Formula & Symmetry & Method & Remark & Result & measured \\
\hline
CaPd4P3 (calcium palladium phosphide) & P4/mmm & DFT-r2SCAN & - & colour CIELAB (L*) 68; colour CIELAB (a*) 7; colour CIELAB (b*) 8; colour CIELAB (C*) 11 & - \\
Ca2AlO3F & P4/nmm & DFT-r2SCAN & - & mean Bader basin volume (Ca) 11.5 Å³; mean Bader basin volume (Al) 3.2 Å³; mean Bader basin volume (O) 13.4 Å³; mean Bader basin volume (F) 14.9 Å³ & - \\
Ni4GeSb & Cmcm & DFT-r2SCAN & - & mean Bader charge (Ni) -0.12 e; mean Bader charge (Ge) 0.17 e; mean Bader charge (Sb) 0.30 e & - \\
LaPd3Bi3 & P63/m & r²SCAN+rVV10 & - & nearest neighbours (Pd–Bi) 2.73 Å; nearest neighbours (La–Pd) 3.21 Å & - \\
Ba-Zn-Al compound Ba3Zn2Al4 & C2/m & DFT-r2SCAN & - & elastic constant (C46) -4.0 GPa & - \\
Tb3Ir2Ge3 (terbium iridium germanide) & Cmcm & DFT-r2SCAN & - & reflectance (450 nm) 44 %; reflectance (550 nm) 40 %; reflectance (633 nm) 46 %; reflectance (650 nm) 47 % & - \\
K3Sc3TiS8 (potassium scandium titanium sulfide) & R-3m & r²SCAN shifted to the HSE06 gap & - & computed onset above band gap 0.08 eV; onset of direct absorption at 10 per μm 2.73 eV; direct absorption at 589 nm 1.8 per μm; efficiency of an ideal solar cell 0.5 μm thick by direct absorption 20.4 % & - \\
Rh3B (rhodium boride) & Cmcm & DFT-r2SCAN & - & log moment slope with log volume 6.16; hydrostatic bulk modulus 247 GPa & - \\
CuMgScS3 (copper magnesium scandium sulfide) & P2_1/m & DFT-r2SCAN & - & elastic constant (C46) 9.5 GPa & - \\
MgPd7As2Te2 & I4/mmm & DFT-r2SCAN & - & mean Bader basin volume (Mg) 5.5 Å³; mean Bader basin volume (Pd) 18.7 Å³; mean Bader basin volume (As) 19.4 Å³; mean Bader basin volume (Te) 26.8 Å³ & - \\
C4H7N3O & P2_1/c & r²SCAN+rVV10 & - & electrons per atom (filled shells, N 2p) 3.4; band centre from the valence band top (filled shells, N 2p) -3.96 eV & - \\
Pr3TaO7 (praseodymium tantalum oxide) & Cmcm & DFT-r2SCAN & - & mean Bader charge (Pr) 2.23 e; mean Bader charge (Ta) 3.01 e; mean Bader charge (O) -1.39 e & - \\
Ba2GaTiSe5 & Cmc21 & r²SCAN+rVV10 & - & band centre from the valence band top (filled shells, Ti 3d) -2.01 eV; electrons per atom (filled shells, Se 4p) 4.9; band centre from the valence band top (filled shells, Se 4p) -2.90 eV & - \\
Y-Mg-Bi compound Y2MgBi & P4/mmm & r²SCAN+rVV10 & - & mean Bader charge (Y) 1.14 e; mean Bader charge (Mg) -0.38 e; mean Bader charge (Bi) -1.90 e & - \\
Li3Cr2ZrS6 (lithium chromium zirconium sulfide) & C2/m & DFT-r2SCAN & - & volume 17 Å³/atom & - \\
MgMnScS4 & C2/c & DFT-r2SCAN & - & mean Bader charge (Mg) 1.68 e; mean Bader charge (Mn) 1.37 e; mean Bader charge (Sc) 1.90 e; mean Bader charge (S) -1.24 e & - \\
UVCl6 (uranium vanadium chloride) & C2/m & r²SCAN+U+rVV10 & - & electron mass (at 4° from [101]) 18 m_e & - \\
Pt-Ag-In compound PtAgIn4 & P4/mmm & DFT-r2SCAN & - & permittivity at 633 nm (ε1) -6.2; permittivity at 633 nm (ε2) 17 & - \\
C6H18Cl2CoN18O4 & P1 & r²SCAN+rVV10 shifted to the HSE06 gap & - & refractive index at 589 nm (nearly perpendicular to the ac plane) 1.65; refractive index at 589 nm (at 6° from c) 1.67; refractive index at 589 nm (nearly perpendicular to the bc plane) 1.71 & - \\
Na2TeO3 & P21/c & DFT-r2SCAN & - & energy above hull 0.0 meV/atom; cohesive energy 3.78 eV/atom; density 4.26 g/cm³; formation energy with spin-orbit coupling -1.618 eV/atom & formation enthalpy = -1003 kJ/mol, or -1.733 eV/atom \\
C12H8CdN8S2 & P-1 & DFT-HSE06 & - & computed band gap 4.3 eV & - \\
Hf-Ir-Pt compound Hf2Ir3Pt3 & Pmmm & DFT-r2SCAN & - & unscreened plasma energy of free electrons 4.92 eV; least unscreened plasma energy over polarisations 4.35 eV; lowest plasmon 13.87 eV; sunlight absorbed by an opaque piece 46 %; daylight through a 10 nm film 23 %; width of hyperbolic range 0.00 eV & - \\
Ca3Pd4Sb2 (calcium palladium antimonide) & C2/m & DFT-r2SCAN & - & colour CIELAB (L*) 75; colour CIELAB (a*) 4; colour CIELAB (b*) 11; colour CIELAB (C*) 11 & - \\
CaPdAuSi2 (calcium palladium gold silicide) & I-4m2 & DFT-r2SCAN & - & width of hyperbolic range 0.00 eV; mean interband ε2 from 800 to 2500 nm 24 & - \\
Y4Te3Se & R-3m & r²SCAN+rVV10 & - & states at the Fermi level per eV per atom of its element (Y 4d) 0.71; states at the Fermi level per eV per atom of its element (Te 5s) 0.006; states at the Fermi level per eV per atom of its element (Te 5p) 0.067; states at the Fermi level per eV per atom of its element (Se 4p) 0.037 & - \\
TeSe2 & R-3m & r²SCAN+rVV10 & - & formation energy 0.0 eV/atom & - \\
LaYPdSe3 & P21/m & DFT-r2SCAN & - & mean Bader basin volume (La) 21.9 Å³; mean Bader basin volume (Y) 14.9 Å³; mean Bader basin volume (Pd) 19.5 Å³; mean Bader basin volume (Se) 30.5 Å³ & - \\
La6OsI10 (lanthanum osmium iodide) & P-1 & r²SCAN+rVV10 & - & elastic constant (C45) 3.2 GPa; elastic constant (C46) -1.0 GPa; elastic constant (C56) -0.4 GPa & - \\
SrTi4O8 & C2/m & DFT-HSE06 & - & computed band gap 1.3 eV & - \\
Ba-Pd-Pt-In compound Ba2PdPtIn4 & Amm2 & DFT-r2SCAN & - & mean Bader basin volume (Ba) 28.3 Å³; mean Bader basin volume (Pd) 24.6 Å³; mean Bader basin volume (Pt) 27.8 Å³; mean Bader basin volume (In) 27.2 Å³ & - \\
Sc(NO3)3·5H2O & P-1 & r²SCAN+rVV10 & - & mean Bader charge (Sc) 2.19 e; mean Bader charge (N) 0.90 e; mean Bader charge (H) 0.65 e; mean Bader charge (O) -0.81 e & - \\
ZrTiN2 (zirconium titanium nitride) & I4_1/amd & DFT-r2SCAN & metallic, and in good metals electrons carry most of the heat & bulk over shear modulus 1.62; longitudinal sound speed 8.81 km/s; transverse sound speed 5.13 km/s; mean sound speed 5.69 km/s; Debye temperature 765 K; minimum lattice thermal conductivity 2.2 W/(m K) & - \\